DFT (PBEsol) gives the coincidence interface of Ru(0001) with Si-terminated 3C-SiC(111) (matched at 4:3 surface cells, rotated by 30°, SiC strained by 1.4% and 1.4%) (remark: not checked against measurements; an idealized interface; its electronic or magnetic state is unsure) a W_sep, cleavage plane in Ru behind its interfacial layer of 5.75 J/m².